crystal & symmetry & case & method & remark & result \\
\hline
cubic diamond (C) & - & substitutional hafnium impurity, charge +1, spin 1/2, about Cs symmetry, nucleus: Hf with 12 C at 1.89 to 2.66 Å, part of the defect, 1.89 Å from the atom with the most spin & HSE06 & hardly checked against measurements for such a metal; the orbital term is left out, and may be large; the isotropic part lacks core polarization & A$_{iso}$(¹⁷⁷Hf) -46.5 MHz; dipolar ¹⁷⁷Hf hyperfine coupling constant T (A∥ = a$_{iso}$ + 2T) 32.3 MHz \\
adsorbate-free Ru(0001) & - & band of the W-Cl stretch of Cl bonded to W (one mode per cell) at the reacting site after the step WCl4* → WCl3* + Cl* (earlier: WCl5 dissociates at its bond to Cl), 1.0 nm² surface cell & r2SCAN+rVV10 & not checked against measurements; the product may have lower forms & IR intensity per cell from the dynamic dipole normal to the surface 28 km/mol \\
HfZrO$_{4}$ & Pc, monoclinic & yttrium atom occupying a hafnium lattice site complexed with an yttrium atom occupying a zirconium lattice site, polar orthorhombic phase, Hf and Zr in alternate (001) planes, charge 0, atom: Y with 8 O at 2.15 to 3.03 Å, part of the defect & HSE06 ΔSCF on r2SCAN geometries & such values missed their lab check, which had only other elements & Y 3d BE shift referenced to the yttrium-on-hafnium defect with charge -1 0.11 eV \\
Ta-terminated (0001) face of θ-TaN & - & ordered monolayer of the carboxylic acid C5H10O2 (R-COOH → RCOO* + ½ H2, R = butyl), coverage 4.48 molecules nm⁻², 1 per surface cell & rev-vdW-DF2 & a carboxylate has bent over, and binds through its carbon too & number of gauche defects in the tails 0 per cell; average number of molecule–surface bonds 9 per molecule; mean O_ads–Ta_surf bond length 2.29 angstrom; mean C_ads–Ta_surf bond length 2.48 angstrom \\
tetragonal SrTiO$_{3}$ & - & aluminum atom occupying a titanium lattice site complexed with a fluorine atom occupying an oxygen lattice site, charge +1, spin 1/2, on the O site with 4 Sr and 2 Ti at a mean 2.49 Å, about C1 symmetry, nucleus: Sr with 11 O at 2.68 to 2.82 Å and 1 F at 2.94 Å, 2.72 Å from the atom with the most spin & DD-PBE0 on HSE06 geometries & some of the distortion may be the host's own; the isotropic part lacks core polarization & isotropic HFC of ⁸⁷Sr 4.87 MHz; b(⁸⁷Sr) (hyperfine convention A∥ = a + 2b) 0.32 MHz \\
gas-phase dissociative ionization e⁻ + NiMe2(cod) → NiMe2⁺ + cod + 2 e⁻ & - & cod: 1,5-cyclooctadiene & B2GP-PLYP-D3(BJ)//ωB97X-D3(BJ) & not checked against measurements; spin-contaminated & 0 K thermochemical threshold energy 10.11 eV \\
a-SiOₓ with x = 1.5 and one extra Ge atom & - & charge state 0, averaged over cells & PBEsol on r2SCAN geometries & not checked against measurements; the glass is a bond-switching model & migration barrier over 10 Å from the lowest-energy site 2.30 eV \\
non-crystalline In$_{2}$O$_{3}$ & - & O atom (bonded to 4 In; 2.58 Å from the defect) at interstitial H (charge -1; as H on metal; nearest metals In at 1.8 Å, In at 2.0 Å, In at 2.9 Å, In at 3.1 Å and In at 3.1 Å) & r2SCAN & such values missed their lab check; a learned potential made the glass; usually not the lowest form at this charge; includes a lasting rearrangement of the glass & ¹⁷O QCC (C_Q) 1.78 MHz; η$_{Q}$ 0.37 \\
amorphous InGaZnO4 of low density (5.24 g/cm³) & - & In atom (bonded to 5 O; 3.96 Å from the defect) at an O vacancy holding two H (charge 0; as two H on metals; the missing O was bonded to 1 In, 1 Ga and 1 Zn; nearest metals Ga at 1.7 Å, Zn at 2.0 Å, In at 2.6 Å, Zn at 3.0 Å and In at 3.6 Å) & r2SCAN & such values missed their lab check, which had only other elements; a learned potential made the glass; includes a lasting rearrangement of the glass & ¹¹⁵In quadrupole coupling C_Q (eQV_zz/h) 252 MHz; η$_{Q}$ 0.26 \\
amorphous In-Ga oxide (In:Ga = 1:5) & - & O atom (bonded to 2 In and 2 Ga; 2.40 Å from the defect) at an O vacancy holding one H (charge +1; as H on metal; the missing O was bonded to 4 Ga; nearest metals Ga at 1.9 Å, Ga at 2.2 Å, Ga at 2.3 Å, Ga at 2.5 Å and Ga at 3.3 Å) & LAK on r2SCAN geometries & such values missed their lab check; a learned potential made the glass & ¹⁷O QCC (C_Q) -3.68 MHz \\
substitutional Ge at the Al site in an amorphous Al$_{2}$O$_{3}$ stack between Mo(110) electrodes with 6.2 extra O/nm² & - & 2.4 Å from the electrode's outermost atomic layer at interface 1, bonded to 5 O, 8.9×10¹³ cm⁻² & LAK & one site in one model; includes a wider rearrangement of the stack; not checked against measurements & formation energy at the electrode's Fermi level (against Ge and fcc Al) 3.88 eV \\
amorphous TiO2 & - & reaction Ti-O + CH3OH → Ti-OCH3 + H-O of one molecule with one Ti-O bond, at one 1.93 Å bond picked for a low product, with the attacked Ti bonded to 5 O, and the leaving O to 2 Ti at an angle of 155° to the bond & transition-state theory on r2SCAN+rVV10 & not checked against measurements; a learned potential made the glass; other bonds change too; the search is unsure in glasses with a metal; the attacked bond doesn't fully break; includes a lasting rearrangement of the glass; no tunnelling or back reaction & log10 of the reaction rate per bond in s⁻¹ at 400 °C, in equilibrium with the gas at 1 bar -4.1; log10 of the reaction rate per bond in s⁻¹ at 900 °C, in equilibrium with the gas at 1 bar -0.8 \\
W substituting for Ni at the Σ3 (112)[1$\bar{1}$0] symmetric tilt grain boundary in CsCl-type NiAl & - & solute concentration per unit boundary area: 1.24 nm⁻² & PBEsol & not checked against measurements & segregation energy at the most favorable site relative to the corresponding bulk NiAl site, negative if segregating -0.47 eV \\
antipolar orthorhombic (Pbca) Hf0.5Zr0.5O2 with Ba on 6.25% of the cation sites and compensating vacancies on 3.12% of the O sites & - & clamped to the polar phase's (001) plane at 0% biaxial strain, in its own lowest orientation, one quasi-random Hf15Zr15Ba2O62 cell & r2SCAN+rVV10 & - & V per cation 34.12 Å³; in-plane film stress, averaged over the two in-plane directions (tensile > 0) 1.4 GPa \\
Zr & P63/mmc & dissolved Nb & r2SCAN & this method missed its lab check on differences between solutes & equilibrium vacancy-mechanism diffusion activation energy Q, measured from its lowest-energy site 2.94 eV \\
Y on Hf's site in a stack of amorphous HfO2 and amorphous SiO2 between TiN(001) electrodes with 1.7 more O per nm² & - & 2.6 Å from the electrode's outer plane at interface 1 (with the amorphous HfO2), at a site bonded to 1 N + 6 O, 8.6×10¹³ per cm² & LAK & one site in one model; includes a wider rearrangement of the stack; not checked against measurements & formation energy at the electrode's Fermi level against hcp Y and hcp Hf -0.31 eV \\